{"formula": "potassium lead oxide (K2Pb2O3)", "sg": "I213", "case": "nitrogen at the oxygen position", "xc": "DFT (r2SCAN)", "acceptor-related photoluminescence bandwidth (room temperature) [eV]": 0.39, "Huang-Rhys factor of the defect": 11.3}